crystal; symmetry; case; functional; remark; result
RbOsF6; R-3m; on the lattice of CsOsF6; HSE06; -; magnetic moment 0.38 Bohr magnetons per atom
CdZn2SSe2; Cm; +2% uniaxial strain along [100]; HSE06; -; computed band gap Eg 2.04 eV
Sn3Ge5; P-4m2, No. 115; -0.75% (110) biaxial strain; vdW-DF-C09; -; computed band gap Eg 0.00 eV
Cs2KMoBrF5; I4mm, No. 107; -1.5% (001) biaxial strain; r2SCAN; -; volume per atom 23.4 Å³ per atom
ZrWGe2Si2; P4mm, No. 99; -; PBEsol; -; compression modulus 163 GPa
NaCuHgSnSe4; I-4, No. 82; -2.4% (110) biaxial strain; r2SCAN; without LO-TO splitting; highest Γ-point phonon frequency 243 cm^-1
CdZn5Se2Te4; P3m1, No. 156; -; r2SCAN; without LO-TO splitting; highest Γ-point phonon frequency 228 cm^-1
Sr2CdTeO6; Fm-3m, No. 225; -; PBEsol; doubtful; directionally averaged hole effective mass (harmonic mean) 1.210 m_e
MnFe2Ni; I4/mmm; +2% biaxial strain in the (001) plane, other dimensions held; PET-OMat-S (machine-learned potential); -; "E_strain 9.552 meV/atom; average in-plane stress (tensile positive) 5.931 GPa"
LaInSe2; Pmn21; -; PBEsol; -; static relative permittivity 28.0
VRh; Pm-3m; on the lattice of VCo; r2SCAN; -; "density of states within about 0.2 eV of the Fermi energy 1.018 states/eV per atom; average Fermi velocity 4.048 10⁵ m/s; spin polarization near the Fermi level 63.50 %; maximum atom-resolved spin moment 1.318 μ_B"
MgSnZn2O4; Pmm2; -; r2SCAN+rVV10; -; formation enthalpy -1.80 eV/atom